Formula; Symmetry; Method; Mass per unit volume [g/cm³]; Mean nearest-neighbour distance [angstrom]; Cell length a [angstrom]; b-axis length [angstrom]; Cell parameter along the c axis [angstrom]; Lattice parameter β (conventional cell) [deg]
monoclinic C8 Nb2 Sc2 Ti1 Zr3; C2/m; r2SCAN; 5.983; 2.270; 11.19; 6.492; 6.486; 125.2